At the hybrid DFT (HSE06) level, a substitutional Y impurity at the Hf site adjacent to a substitutional Ti impurity at the Hf site (YHf–TiHf) in m-hafnia (charge 0, spin 1/2, about C1 symmetry, nucleus: Ti with 6 O at 1.84 to 2.15 Å, part of the defect, 2.79 Å from the atom with the most spin) (remark: transition-metal guests' couplings missed their lab check; a lower, rearranged state exists) shows a ⁴⁷Ti hyperfine matrix eigenvalue with the smallest absolute value of 1.39 MHz, a ⁴⁷Ti principal hyperfine coupling constant (intermediate in magnitude) of 1.49 MHz, a principal titanium-47 hyperfine parameter of greatest magnitude of 1.68 MHz and a core spin-polarisation contribution to the ⁴⁷Ti Fermi contact term of -1.14 MHz.
At the hybrid DFT (HSE06) level, a substitutional Ti impurity at the Al site adjacent to a substitutional C impurity at the N site (TiAl–CN) in wurtzite aluminum nitride [P6<sub>3</sub>mc, #186] (charge -1, spin 1/2, about Cs symmetry, nucleus: Ti with 1 C at 1.93 Å and 3 N at 2.02 to 2.10 Å, part of the defect and with the most spin) (remark: transition-metal guests' couplings missed their lab check; much of the isotropic part may be the PAW potential's error; the orbital term is left out, and may be large) shows a ⁴⁷Ti hyperfine matrix eigenvalue with the smallest absolute value of 22.9 MHz, a ⁴⁷Ti principal hyperfine coupling constant (intermediate in magnitude) of 25.6 MHz, a principal titanium-47 hyperfine parameter of greatest magnitude of 70.3 MHz and a core spin-polarisation contribution to the ⁴⁷Ti Fermi contact term of 52.7 MHz.
According to hybrid DFT (HSE06), a substitutional Ti impurity at the Zr site adjacent to a substitutional La impurity at the Zr site (TiZr–LaZr) in monoclinic zirconium dioxide [P2<sub>1</sub>/c, #14] (charge -2, spin 1/2, about C1 symmetry, nucleus: Ti with 7 O at 1.92 to 2.66 Å, part of the defect and with the most spin) (remark: transition-metal guests' couplings missed their lab check; much of the isotropic part may be the PAW potential's error; the orbital term is left out, and may be large) has a ⁴⁷Ti hyperfine matrix eigenvalue with the smallest absolute value of 13.0 MHz, a ⁴⁷Ti principal hyperfine coupling constant (intermediate in magnitude) of 46.9 MHz, a principal titanium-47 hyperfine parameter of greatest magnitude of 74.8 MHz and a core spin-polarisation contribution to the ⁴⁷Ti Fermi contact term of 61.0 MHz.
At the hybrid DFT (HSE06) level, interstitial H adjacent to a substitutional Ti impurity at the Ga site (H<sub>i</sub>–Ti<sub>Ga</sub>) in monoclinic gallium(III) oxide (charge +1, spin 1/2, on the Ga site with 6 O at a mean 2.00 Å, about C1 symmetry, nucleus: Ti with 6 O at 1.95 to 2.21 Å, part of the defect and with the most spin) (remark: transition-metal guests' couplings missed their lab check; much of the isotropic part may be the PAW potential's error; the orbital term is left out, and may be large) shows a ⁴⁷Ti hyperfine matrix eigenvalue with the smallest absolute value of 24.9 MHz, a ⁴⁷Ti principal hyperfine coupling constant (intermediate in magnitude) of 29.5 MHz, a principal titanium-47 hyperfine parameter of greatest magnitude of 80.7 MHz and a core spin-polarisation contribution to the ⁴⁷Ti Fermi contact term of 61.4 MHz.
According to hybrid DFT (HSE06), a substitutional Mo impurity at the Ti site (MoTi) in tetragonal STO (charge +1, spin 1/2, about C1 symmetry, nucleus: Ti with 6 O at 1.89 to 2.02 Å, 3.92 Å from the atom with the most spin) (remark: hardly checked against measurements for such a metal; some of the distortion may be the host's own) has a ⁴⁷Ti hyperfine matrix eigenvalue with the smallest absolute value of 1.24 MHz, a ⁴⁷Ti principal hyperfine coupling constant (intermediate in magnitude) of 1.30 MHz, a principal titanium-47 hyperfine parameter of greatest magnitude of 2.42 MHz and a core spin-polarisation contribution to the ⁴⁷Ti Fermi contact term of 1.28 MHz.